Calculated properties

r2SCAN meta-GGA run on Ta3In (space group Pm-3n), neutral Ta vacancy, 32-atom cell finished: near-Fermi-level density of states (DOS, window half-width ≈ 0.4 eV) = 1.043 states/eV per atom
r²SCAN+rVV10 run on PtNb2S6 (space group C2/m), nanosheet, N = 2 layers (remark: doubtful) finished: E_vac − E_F = 5.73 eV
HSE06 hybrid DFT run on Zr2TiGeO8 (space group Imm2), (100) surface plane, film thickness 9.9 Å finished: E_surf = 1.01 J m-2
HSE06 hybrid DFT run on MgLa2SiO6 (space group R-3) finished: calculated largest E_g near the Fermi energy = 5.560 eV, calculated gap between the highest occupied and lowest unoccupied levels = 5.560 eV
PBEsol+DMFT run on Ti5B3Si2 (space group C2/m) finished: largest long-lived d-shell local moment in the paramagnetic state = 0.096 μB, maximum instantaneous local moment of a d shell = 1.566 μB, ratio of the quasiparticle effective mass to the band mass = 1.091
vdW-DF-C09 run on Nb3Se4 (space group P63/m), (0001) surface, 8.6 Å film finished: E_vac − E_F = 4.26 eV
r²SCAN+SOC run on La6SnP2Se3 (space group P-1), Te_Se (site 1 of 2), site fraction 1/9 finished: near-Fermi-level density of states (DOS, window half-width ≈ 0.4 eV) = 0.358 states/eV per atom
vdW-DF2 run on Ni2In3 (space group P-3m1) finished: near-Fermi-level density of states (DOS, window half-width ≈ 0.4 eV) = 0.446 states/eV per atom
HISS run on Ba7LaBi2Se4 (space group Pm), closely spaced dopants finished: near-Fermi-level density of states (DOS, window half-width ≈ 0.4 eV) = 0.568 states/eV per atom
r2SCAN meta-GGA run on Mg6Sb2N (space group Fm-3m) finished: E_f = -0.46 eV atom⁻¹
MS0 run on SiC2N4 (space group Pn-3m) finished: E_f = -0.15 eV atom⁻¹
r2SCAN meta-GGA run on CaRuIrSi2 (space group I-4m2), neutral Si-on-Ru antisite, 25-atom cell finished: near-Fermi-level density of states (DOS, window half-width ≈ 0.4 eV) = 0.387 states/eV per atom
rVV10 run on Ag2Bi2O2SSe (space group P4mm), Te_S, site fraction 1/4 finished: substitutional energy = 0.69 eV
r2SCAN meta-GGA run on MgRuRhSi (space group F-43m), Sn_Si, site fraction 1/8 finished: a-axis length = 5.986 Å, average distance from the dopant site to its 8 nearest neighbors = 2.668 Å, atomic volume change ΔΩ/Ω_0 = 2.303 %
HSE06 hybrid DFT run on Ti2CoGa (space group P4/mmm) finished: calculated electronic band gap = 0.00 eV
DFT (PBEsol) run on CuMn4GaSe8 (space group I-4m2), Va_Mn×, supercell size: 28 atoms finished: mean outward relaxation of the nearest neighbours around the defect = -0.049 Å, largest displacement of a host atom = 0.238 Å